First-principles data

[r2SCAN] monoclinic intermetallic Sr3AgAl3 (space group C2/m, No. 12): interband imaginary permittivity ε″ at 0.5 eV = 57, interband imaginary permittivity ε″ at 0.75 eV = 34, interband imaginary permittivity ε″ at 1 eV = 23, interband imaginary permittivity ε″ at 1.25 eV = 21, interband imaginary permittivity ε″ at 1.5 eV = 19, interband imaginary permittivity ε″ at 2 eV = 13
[r2SCAN] rhombohedral gold tin phosphide AuSn2P (space group R3m, No. 160): interband imaginary permittivity ε″ at 3 eV = 12, interband imaginary permittivity ε″ at 5 eV = 5.4
[r2SCAN] tetragonal titanium aluminum antimonide Ti5AlSb2 (space group I4/mcm, No. 140): interband imaginary permittivity ε″ at 0.5 eV = 65, interband imaginary permittivity ε″ at 0.75 eV = 46, interband imaginary permittivity ε″ at 1 eV = 33, interband imaginary permittivity ε″ at 1.25 eV = 27, interband imaginary permittivity ε″ at 1.5 eV = 22, interband imaginary permittivity ε″ at 2 eV = 15
[r2SCAN] orthorhombic intermetallic SrAg2Ga (space group Pnma, No. 62): interband imaginary permittivity ε″ at 3 eV = 7.6, interband imaginary permittivity ε″ at 5 eV = 3.9
[r2SCAN] monoclinic intermetallic CaZn11Ga (space group C2/m, No. 12): interband imaginary permittivity ε″ at 0.5 eV = 100, interband imaginary permittivity ε″ at 0.75 eV = 83, interband imaginary permittivity ε″ at 1 eV = 72, interband imaginary permittivity ε″ at 1.25 eV = 58, interband imaginary permittivity ε″ at 1.5 eV = 49, interband imaginary permittivity ε″ at 2 eV = 36
[r2SCAN] tetragonal intermetallic Mg3Ni4Al (space group P4/mmm, No. 123): interband imaginary permittivity ε″ at 0.5 eV = 78, interband imaginary permittivity ε″ at 0.75 eV = 35, interband imaginary permittivity ε″ at 1 eV = 24, interband imaginary permittivity ε″ at 1.25 eV = 18, interband imaginary permittivity ε″ at 1.5 eV = 14, interband imaginary permittivity ε″ at 2 eV = 11
[r2SCAN] monoclinic intermetallic AgAu7In2Bi2 (space group C2/m, No. 12): interband imaginary permittivity ε″ at 0.5 eV = 158, interband imaginary permittivity ε″ at 0.75 eV = 91, interband imaginary permittivity ε″ at 1 eV = 54, interband imaginary permittivity ε″ at 1.25 eV = 39, interband imaginary permittivity ε″ at 1.5 eV = 26, interband imaginary permittivity ε″ at 2 eV = 13
[r2SCAN] orthorhombic intermetallic Ag3In (space group Pmm2, No. 25): interband imaginary permittivity ε″ at 3 eV = 6.3, interband imaginary permittivity ε″ at 5 eV = 3.4
[r2SCAN] orthorhombic intermetallic Sc2Zr (space group Cmcm, No. 63): interband imaginary permittivity ε″ at 0.5 eV = 53, interband imaginary permittivity ε″ at 0.75 eV = 23, interband imaginary permittivity ε″ at 1 eV = 25, interband imaginary permittivity ε″ at 1.25 eV = 25, interband imaginary permittivity ε″ at 1.5 eV = 26, interband imaginary permittivity ε″ at 2 eV = 23
[r2SCAN] Y2Ni5Cu5 (space group Pmmm): interband imaginary permittivity ε″ at 0.5 eV = 105, interband imaginary permittivity ε″ at 0.75 eV = 71, interband imaginary permittivity ε″ at 1 eV = 45, interband imaginary permittivity ε″ at 1.25 eV = 32, interband imaginary permittivity ε″ at 1.5 eV = 24, interband imaginary permittivity ε″ at 2 eV = 18
[r2SCAN] tetragonal lanthanum yttrium boride LaYB12 (space group P4/mmm, No. 123): interband imaginary permittivity ε″ at 0.5 eV = 4.1, interband imaginary permittivity ε″ at 0.75 eV = 1.3, interband imaginary permittivity ε″ at 1 eV = 0.68, interband imaginary permittivity ε″ at 1.25 eV = 0.47, interband imaginary permittivity ε″ at 1.5 eV = 0.37, interband imaginary permittivity ε″ at 2 eV = 0.92
[r²SCAN+rVV10] Ag5GeTe6 (space group C2/m): interband imaginary permittivity ε″ at 0.5 eV = 142, interband imaginary permittivity ε″ at 0.75 eV = 58, interband imaginary permittivity ε″ at 1 eV = 26, interband imaginary permittivity ε″ at 1.25 eV = 13, interband imaginary permittivity ε″ at 1.5 eV = 8.5, interband imaginary permittivity ε″ at 2 eV = 8.1
[r2SCAN] monoclinic intermetallic Mg2Pt2Ga (space group C2/c, No. 15): interband imaginary permittivity ε″ at 3 eV = 9.8, interband imaginary permittivity ε″ at 5 eV = 5.9
[r2SCAN] tetragonal intermetallic Sc2TiZn3 (space group P4/mmm, No. 123): interband imaginary permittivity ε″ at 0.5 eV = 35, interband imaginary permittivity ε″ at 0.75 eV = 15, interband imaginary permittivity ε″ at 1 eV = 16, interband imaginary permittivity ε″ at 1.25 eV = 20, interband imaginary permittivity ε″ at 1.5 eV = 21, interband imaginary permittivity ε″ at 2 eV = 18
[r²SCAN+rVV10] CsYbS2 (space group R-3m): interband imaginary permittivity ε″ at 3 eV = 1.6, interband imaginary permittivity ε″ at 5 eV = 3.3
[r2SCAN] rhombohedral intermetallic Ba3Ca2Mg7 (space group R-3m, No. 166): interband imaginary permittivity ε″ at 3 eV = 5.6, interband imaginary permittivity ε″ at 5 eV = 1.8